1. chalcopyrite-type P2SiZn: GGA-PBEsol calculated band gap 1.16 eV [experiment: band gap 2.08 eV (300 K, pseudodirect, reflectance spectra)]
2. L12 TiAl3 (space group Pm-3m), +1% biaxial strain in the (001) plane, other dimensions held: DFT-LDA calculated band gap 0.00 eV [experiment: unstrained TiAl3 (phase not stated): band gap 0 eV (metallic, no gap)]
3. scandium titanium phosphide ScTiP2 (space group #141), fixed ScHfP2 cell: HSE06 hybrid DFT calculated band gap 0.00 eV
4. Ba2MgPd intermetallic (space group #160): HSE06 hybrid DFT calculated band gap 0.00 eV
5. CaO4S (space group #141): HSE06 hybrid DFT calculated band gap 8.07 eV
6. Ru2AlGa intermetallic (space group #123): DFT-LDA calculated band gap 0.00 eV
7. PbSe (space group P63/mmc): GGA-PBEsol calculated band gap 0.00 eV [experiment: PbSe (cubic, Fm-3m): band gap 0.28 eV (direct)]
8. B6C (space group R-3m): HSE06 hybrid DFT (remark: doubtful) calculated band gap 0.24 eV